First-principles data

* Ba2GaSnAs (P21/m): r2SCAN+rVV10 one-dimensional rms displacement of Ba atoms at 298 K 0.121 angstrom, one-dimensional rms displacement of Ga atoms at 298 K 0.119 angstrom, one-dimensional rms displacement of Sn atoms at 298 K 0.118 angstrom, one-dimensional rms displacement of As atoms at 298 K 0.116 angstrom
* Cs3PdH5 (P4/mbm, #127), electron carriers: HSE06 with spin–orbit coupling Seebeck coefficient S at room temperature and doping concentration 1e+18 cm⁻³ -555 uV/K, Seebeck coefficient S at room temperature and doping concentration 1e+19 cm⁻³ -357 uV/K, Seebeck coefficient S at room temperature and doping concentration 1e+20 cm⁻³ -169 uV/K, Seebeck coefficient S at room temperature and doping concentration 1e+21 cm⁻³ -56 uV/K